Calculations on Ni2PtFe(11-20) in P-6m2 (6.6 Å film) with DFT-PBE yield a DOS near EF (about ±0.2 eV) of 1.118 states/eV per atom, a spin polarisation in the vicinity of the Fermi level of -55.30 % and a largest on-site spin moment of 3.025 Bohr magnetons.

Calculations on MoW2(100) in C2/m (9.5 Å film) with DFT-PBE yield a DOS near EF (about ±0.2 eV) of 1.010 states/eV per atom.

Calculations on CoMo(101) in P4/mmm (8.5 Å film) with AM05 yield a DOS near EF (about ±0.2 eV) of 1.249 states/eV per atom.

Calculations on a (100) surface slab of CrO2 (about 9 Å thick, with Se for the outermost O) with DFT-PBEsol yield a DOS near EF (about ±0.2 eV) of 0.414 states/eV per atom, a spin polarisation in the vicinity of the Fermi level of 72.85 % and a largest on-site spin moment of 1.876 Bohr magnetons.

Calculations on Al4TaTi in Amm2 with DFT-PBEsol yield a DOS near EF (about ±0.2 eV) of 0.424 states/eV per atom.

With DFT-PBE, we obtain for FeB-type TiSi(001) in Pnma (5.0 Å film) a DOS near EF (about ±0.2 eV) of 1.220 states/eV per atom.

With DFT-PBEsol, we obtain for WGeSi(110) in I4mm (4.6 Å film) a DOS near EF (about ±0.2 eV) of 0.900 states/eV per atom.

Calculations on VCrMo2N4 in P-3m1 with DFT-PBE (remark: doubtful) yield a DOS near EF (about ±0.2 eV) of 0.600 states/eV per atom.

Calculations on the (100) surface of GaSb in I-4m2 (8.2 Å film) with DFT (LDA) yield a DOS near EF (about ±0.2 eV) of 0.436 states/eV per atom.

With DFT-PBE, we obtain for the (110) surface of MoFePtNi in P4mm (7.6 Å film) a DOS near EF (about ±0.2 eV) of 0.932 states/eV per atom, a spin polarisation in the vicinity of the Fermi level of -35.03 % and a largest on-site spin moment of 2.992 Bohr magnetons.

With DFT-PBE, we obtain for the (100) surface of LaCu2Ge2 in I4/mmm (6.4 Å film) a DOS near EF (about ±0.2 eV) of 0.573 states/eV per atom.

Calculations on L11 NiCu in R-3m with AM05 yield a DOS near EF (about ±0.2 eV) of 0.935 states/eV per atom and a mean carrier speed at the Fermi energy of 3.253 10⁵ m/s.

With DFT-PBE, we obtain for In2PSb(11-20) in R-3m (4.0 Å film) a DOS near EF (about ±0.2 eV) of 0.286 states/eV per atom.

Calculations on CaCdZn in Ima2 with DFT-PBE yield a DOS near EF (about ±0.2 eV) of 0.570 states/eV per atom.

Calculations on the (100) surface of TiIrSi2 in Pmn21 (3.9 Å film) with DFT-r2SCAN yield a DOS near EF (about ±0.2 eV) of 0.902 states/eV per atom.

Calculations on WTaN2(11-20) in P3m1 (6.0 Å film) with DFT (LDA) yield a DOS near EF (about ±0.2 eV) of 0.361 states/eV per atom.

Calculations on TiFe in Pm-3m with DFT-PBE yield a DOS near EF (about ±0.2 eV) of 0.295 states/eV per atom and a mean carrier speed at the Fermi energy of 4.696 10⁵ m/s.

With DFT-PBEsol, we obtain for AuLa(010) in Cmcm (5.7 Å film) a DOS near EF (about ±0.2 eV) of 1.139 states/eV per atom.

With DFT-PBEsol, we obtain for AuPd(11-20) in R-3m (8.5 Å film) a DOS near EF (about ±0.2 eV) of 1.033 states/eV per atom.

Calculations on Mo2As2O(0001) in R-3m (12.6 Å film) with DFT-PBE yield a DOS near EF (about ±0.2 eV) of 0.832 states/eV per atom.

With PBEsol+D3(BJ), we obtain for CaLi2Si(110) in P4/mmm (7.5 Å film) (remark: doubtful) a DOS near EF (about ±0.2 eV) of 0.633 states/eV per atom.

Calculations on bcc In(111) (10.7 Å film) with DFT (LDA) yield a DOS near EF (about ±0.2 eV) of 0.532 states/eV per atom.

With DFT-PBEsol, we obtain for ZrHfN2(001) in I4_1/amd (6.8 Å film) a DOS near EF (about ±0.2 eV) of 0.360 states/eV per atom.

Calculations on CrB-type CaSi(001) in Cmcm (3.9 Å film) with PBE+rVV10L yield a DOS near EF (about ±0.2 eV) of 1.215 states/eV per atom.

With DFT-PBE, we obtain for the (101) surface of Ni2B in I4/mcm (6.5 Å film) a DOS near EF (about ±0.2 eV) of 0.678 states/eV per atom.

Calculations on Mo2N(10-11) in R-3m (4.9 Å film) with DFT-PBE yield a DOS near EF (about ±0.2 eV) of 0.680 states/eV per atom.

With DFT (LDA), we obtain for an atomically thin sheet of Y2C2IBr in Cm (2 layers) a DOS near EF (about ±0.2 eV) of 0.294 states/eV per atom.

Calculations on TaP4 in P4/mmm with AM05 yield a DOS near EF (about ±0.2 eV) of 0.389 states/eV per atom.

Calculations on MoSi(001) in P2_13 (9.7 Å film) with optB86b-vdW yield a DOS near EF (about ±0.2 eV) of 0.715 states/eV per atom.

With DFT-PBEsol, we obtain for delta-Al3Ni2(10-10) (10.5 Å film) a DOS near EF (about ±0.2 eV) of 0.432 states/eV per atom.

Calculations on TlAuSe2(100) in I-4m2 (5.5 Å film) with DFT-PBEsol (remark: doubtful: the cells may differ in a second way, such as a distortion that only some of them made, so their differences needn't come from the stated change) yield a DOS near EF (about ±0.2 eV) of 0.718 states/eV per atom.

With WC, we obtain for the (111) surface of Mg3Sn in Pm-3m (7.7 Å film) (remark: doubtful) a DOS near EF (about ±0.2 eV) of 0.440 states/eV per atom.